Computed values

DFT (r2SCAN) run on Mg2Ga2O5 in No. 11 (remark: doubtful) finished: hole eff. mass (directional harmonic avg.) = 2.857 m₀
DFT-LDA run on lanarkite-type Pb2MoO5, -2% uniaxial strain along [010] finished: hole eff. mass (directional harmonic avg.) = 1.668 m₀, E_strain = 1.151 meV atom⁻¹, applied uniaxial stress (σ > 0 for tension) = -1.203 GPa
DFT (PBE) run on Sc4InGaN6 in No. 12, -4.5% biaxial strain in the (001) plane (remark: doubtful) finished: hole eff. mass (directional harmonic avg.) = 0.397 m₀
DFT (PBEsol) run on 27R-SiC in No. 160, +3% biaxial strain in the (0001) plane, other dimensions held finished: hole eff. mass (directional harmonic avg.) = 0.516 m₀, E_strain = 32.88 meV atom⁻¹, half-trace of the in-plane stress tensor (compression negative) = 15.96 GPa [expt.: unstrained SiC (4H, P63mc): hole mass = 1 m_e (density-of-states)]
optB88-vdW run on α-LiH2N in I-4 finished: hole eff. mass (directional harmonic avg.) = 4.257 m₀
MS2 run on Mg2TiO4 in No. 227, on the lattice of Mg2SiO4 finished: hole eff. mass (directional harmonic avg.) = 1.849 m₀
DFT (r2SCAN) run on LiF in Fm-3m, at 10 GPa (remark: doubtful) finished: hole eff. mass (directional harmonic avg.) = 2.283 m₀
DFT (PBE) run on BeIn2P2S in P-6m2 (remark: doubtful: the gap is so narrow that the bands may be inverted) finished: hole eff. mass (directional harmonic avg.) = 0.363 m₀
rev-vdW-DF2 run on Cd2ZnF6 in Immm, at 6 GPa (remark: doubtful) finished: hole eff. mass (directional harmonic avg.) = 3.266 m₀
AM05 run on LiPb2O6I in No. 225, -1.5% biaxial strain in the (111) plane (remark: doubtful) finished: hole eff. mass (directional harmonic avg.) = 1.760 m₀
DFT (PBEsol) run on LaYH6O6 in No. 174, -1.2% biaxial strain in the (0001) plane finished: hole eff. mass (directional harmonic avg.) = 0.979 m₀, E_strain = 1.008 meV atom⁻¹, half-trace of the in-plane stress tensor (compression negative) = -1.416 GPa
r2SCAN+D3(BJ) run on Al2Ge4O11 in P-1, +1% uniaxial strain along [010] finished: hole eff. mass (directional harmonic avg.) = 3.340 m₀, E_strain = 0.383 meV atom⁻¹, applied uniaxial stress (σ > 0 for tension) = 1.118 GPa
rev-vdW-DF2 run on Na2TiMoO6 in No. 146 (remark: doubtful) finished: hole eff. mass (directional harmonic avg.) = 2.896 m₀
DFT (PBEsol) run on CaAl2HfO6 in No. 44 finished: hole eff. mass (directional harmonic avg.) = 1.148 m₀
DFT (PBE) run on CdZnSnO4 in No. 74 (remark: doubtful: the gap is so narrow that the bands may be inverted) finished: hole eff. mass (directional harmonic avg.) = 1.583 m₀
PBE+U run on Ba2SrTi3O9 in No. 65, at 4 GPa (remark: doubtful) finished: hole eff. mass (directional harmonic avg.) = 1.093 m₀
DFT (r2SCAN) run on Ga2Al2AsSb3 in No. 160, -0.75% uniaxial strain along [0001] finished: hole eff. mass (directional harmonic avg.) = 0.138 m₀
DFT (r2SCAN) run on CdZn4S3Se2 in No. 160 finished: hole eff. mass (directional harmonic avg.) = 0.407 m₀
PBE+D3 run on LiBaGaP2 in No. 119 finished: hole eff. mass (directional harmonic avg.) = 0.265 m₀
DFT (PBE) run on Ba2ZrSnO6 in P4/mmm (remark: doubtful) finished: hole eff. mass (directional harmonic avg.) = 1.189 m₀
DFT (PBEsol) run on SnSiO4 in No. 88 (remark: doubtful) finished: hole eff. mass (directional harmonic avg.) = 2.335 m₀
DFT (r2SCAN) run on Mo2SSe3, sheet, +1.6% biaxial strain in its plane finished: hole eff. mass (directional harmonic avg.) = 2.471 m₀, E_strain = 6.960 meV atom⁻¹, mean normal membrane stress (tension positive) = 2.296 N/m
DFT-LDA run on Ag2PbSbI in No. 156 (remark: doubtful: the gap is so narrow that the bands may be inverted) finished: hole eff. mass (directional harmonic avg.) = 0.245 m₀
DFT (PBEsol) run on BiPTa2O4Te4 in No. 8 (remark: doubtful: the gap is so narrow that the bands may be inverted) finished: hole eff. mass (directional harmonic avg.) = 0.225 m₀